{"formula": "(010) FeNb₂Ta₃ surface", "sg": "Cmmm", "case": "13.5 Å thick layer", "xc": "r2SCAN meta-GGA", "work function [eV]": 4.6}
{"formula": "NiZnAs", "sg": "P4/nmm", "xc": "r2SCAN meta-GGA", "volume [Å³/atom]": 14}
{"formula": "Zn₄Au₃PdSr₄", "sg": "Pm", "xc": "r2SCAN meta-GGA", "mean distance from Pd to its 4 nearest neighbours [Å]": 2.691, "mean distance from Au to its 4 nearest neighbours [Å]": 2.772}
{"formula": "(112̄0) Ca₂RaAs₂ surface", "sg": "P3̄m1", "case": "4.9 Å thick layer", "xc": "MS0", "remark": "doubtful: it includes the strain energy of another functional's geometry", "surface energy [J/m2]": 0.6}
{"formula": "Al₄B₂As₃Sb₃", "sg": "Cm", "xc": "r2SCAN meta-GGA", "lattice constant a [Å]": 17.46, "lattice constant b [Å]": 3.953, "lattice constant c [Å]": 7.998}
{"formula": "IrY₂Si₂", "sg": "C2/m", "xc": "DFT (PBEsol)", "density of states within about 0.4 eV of the Fermi level [states/eV per atom]": 0.594}
{"formula": "Ti2ZnN", "sg": "P63/mmc", "case": "S substituting for N, 1 in 8", "xc": "r2SCAN+SOC", "remark": "doubtful: it includes the strain energy of another functional's geometry", "substitution energy [eV]": 2.6}
{"formula": "Nb₂CSe₂", "sg": "R3̄m", "case": "ultrathin sheet, 3-layer", "xc": "MGGAC", "calculated band gap [eV]": 0.0}
{"formula": "RuRh2", "sg": "I4/mmm", "case": "(001) surface, 17.0 Å film", "xc": "HSE06 hybrid DFT", "calculated band gap [eV]": 0.0}
{"formula": "ZrCuAl", "sg": "P-6m2", "case": "(11-20) surface, 8.4 Å film", "xc": "WC", "work function [eV]": 3.9}
{"formula": "Ga₃AuNi₄", "sg": "P4/mmm", "case": "neutral antisite Ni on the Ga sublattice (Ni_Ga) (site 2 of 3), periodic cell with 32 atoms", "xc": "r2SCAN+rVV10", "density of states within about 0.4 eV of the Fermi level [states/eV per atom]": 0.557}
{"formula": "NiCo₅Fe₂", "sg": "I4/mmm", "case": "neutral antisite Ni on the Co sublattice (Ni_Co) (next to 8 Co and 4 Fe), periodic cell with 32 atoms", "xc": "r2SCAN meta-GGA", "net spin moment of the cell [μB]": 59.73, "largest spin moment on one atom [μB]": 2.924}
{"formula": "ZnPt₃Ti₂", "sg": "C2/m", "xc": "HSE06 hybrid DFT", "density of states within about 0.4 eV of the Fermi level [states/eV per atom]": 0.309, "spin polarisation near the Fermi level [%]": 9.87, "largest spin moment on one atom [μB]": 0.812}
{"formula": "ScYAs", "sg": "P4/nmm", "xc": "MACE-MPA-0 (machine-learned potential)", "volume [Å³/atom]": 22}
{"formula": "(010) ordered Cd₀.₂Zn₀.₈Se₀.₄Te₀.₆ surface", "sg": "Cm", "case": "4.2 Å thick layer", "xc": "HISS", "calculated band gap [eV]": 3.4}
{"formula": "In2GaAl5N8", "sg": "Cm", "xc": "r2SCAN0", "calculated widest gap near the Fermi level [eV]": 4.152, "calculated gap between filled and empty levels [eV]": 4.152}